Calculated properties

[DFT (r2SCAN)] monoclinic zirconium oxide in P2₁/c, Oᵢ-Ge_Zr associate, charge +1, C1 symmetry, atom: the defect's O, with 1 O and 2 Zr as neighbours: Einstein frequency along the stiffest axis (all other atoms fixed) = 804 cm^-1, Einstein wavenumber along the intermediate principal axis (all other atoms fixed) = 429 cm^-1, lowest vibrational wavenumber from the single-atom partial Hessian (all other atoms frozen) = 246 cm^-1
[r2SCAN+rVV10] a single Co adatom on Ta(110) with Ge in a quarter of its top layer (remark: not checked against measurements; the adatom is metastable, as it's lower once it enters or rearranges the surface; it may sink or react before it hops; probably depends on the cell's size; the clean slab's structure differs between functionals; the added element's arrangement is assumed): Ea for hopping along the fast-diffusion direction = 0.977 eV
[DFT (r2SCAN)] amorphous In-Ga mixed oxide with a molar In-to-Ga ratio of 2:1, O atom (bonded to 2 In and 1 Ga; 3.67 Å from the defect) at an O vacancy (charge +2; the missing O was bonded to 4 In; nearest metals In at 2.2 Å, In at 2.3 Å, In at 2.3 Å, In at 2.5 Å and In at 3.6 Å) (remark: such values missed their lab check; a learned potential made the glass): NQCC C_Q for ¹⁷O = 3.54 MHz, asymmetry parameter η of the electric field gradient tensor = 0.54
[LDA on r2SCAN+rVV10 geometries] substrate-free film of 10 cation planes cut parallel to (110) from a halite-type ZnO crystal (Fm-3m), 2×2 cell, with 5 H2O taken up on each face per 51 Å² cell (remark: not checked against measurements): energy with respect to bulk wurtzite (P63mc) and gas-phase H₂O at 0 K = 67.4 meV per cation, energy of the crystal that it was cut from relative to the bulk wurtzite (P63mc) phase = 216.6 meV per cation
[r2SCAN+rVV10] sphalerite-type AlN with Mg and Zr occupying 12.5% and 12.5% of the cation sublattice, respectively, stress-free, one quasi-random Al36Mg6Zr6N48 cell (remark: not checked against measurements): ΔE vs. wurtzite (B4) = 41.2 meV per formula unit
[optB88-vdW//rev-vdW-DF2] reaction Mo(N(CH3)2)4(NH3)* → Mo(N(CH3)2)3(NH3)* + N(CH3)2* on Mo/N-terminated β-Mo2N(001) (remark: this method puts whole depositions too far uphill): surface reaction energy ΔE, each adsorbate in its own cell = -1.34 eV
[DFT (r2SCAN)] hexagonal gallium mononitride, v_N-P_N associate, charge 0, Cs symmetry, local vibrational mode: the 3rd highest of 3, in a phonon gap (remark: its lab check passed, but had no case like this): wave number within the harmonic approximation = 449 cm^-1
[DFT-PBEsol] wurtzite ZnO with Na on 4.17% of the cation sites and compensating vacancies on 2.08% of the O sites, stress-free, one quasi-random Zn46Na2O47 cell, lowest unconstrained path found for polarization reversal in 48 formula units (remark: not checked against measurements): energy barrier to polarisation reversal, ΔEb = 49.0 meV per formula unit